DFT results

cubic WO₃
functional: WC
B0: 245 GPa
experiment: WO3 (P21/c): bulk modulus 27 GPa

Zr₃C₂ (P6₃/mmc), keeping the Ti₃C₂ lattice
functional: DFT-r2SCAN
DOS within ~0.2 eV of EF: 0.152 states/eV per atom

TiSn₃O₈ (Immm)
functional: DFT-PBE
cell volume per atom: 12.1 Å³ per atom

GaB₅N₅P (P3m1)
functional: GFN1-xTB (tight binding)
lowest zone-center optical phonon frequency (negative if imaginary): 109.0 cm-1

Al₃GaO₆ (R3), pressure: 8 GPa
functional: SCAN
cell volume per atom: 8.5 Å³ per atom

defect chalcopyrite CdGa₂Se₄
functional: GLLB-SC
reciprocal of the direction-averaged inverse hole effective mass: 0.392 mₑ

WTaC₂ (P4/mmm)
functional: DFT-PBE
theoretical band gap: 0.00 eV

Ni₄GeSi₃ (Pm)
functional: PET-OMat-S (machine-learned potential)
polycrystalline shear modulus in the Voigt-Reuss-Hill approximation: 58.06 GPa
VRH Young's modulus: 154.9 GPa

FeSn2 (I4/mcm), spins ferromagnetic
functional: DFT-PBEsol
formation energy per atom: -0.07 eV/atom

ZrOs (Pm-3m)
functional: WC
DOS within ~0.2 eV of EF: 0.202 states/eV per atom
Fermi-surface average of vF: 9.110 10⁵ m/s
polarization-averaged intraband plasma energy: 4.956 eV
product of resistivity and electron mean free path, averaged over directions: 17.88 10⁻¹⁶ Ω m²

K2Te3 (Pnma), +1.2% shear strain between [010] and [001]
functional: PBE0
theoretical smallest direct gap: 2.275 eV

WMoO₆ (P2₁), [100] axis strained by +3%, remaining dimensions unchanged
functional: DFT-PBEsol
theoretical smallest direct gap: 0.942 eV

In2AlSb3 (Cm), Cm order with 44% unlike pairs
functional: DFT-PBEsol
cell volume per atom: 32.8 Å³ per atom

GaBP2 (P3m1), +2% uniaxial strain along [0001], other dimensions held
functional: DFT-PBE
elastic strain energy: 5.523 meV atom⁻¹
stress along the uniaxial loading direction (positive for tension): 5.463 GPa

SrBiS₂F, 2D sheet
functional: LAK
ionization energy: 5.43 eV

Al₄NPAs₂ (Cm), under biaxial strain of -1.5% in the (001) plane
functional: DFT-r2SCAN
elastic strain energy: 4.476 meV atom⁻¹
average in-plane stress (tensile positive): -2.561 GPa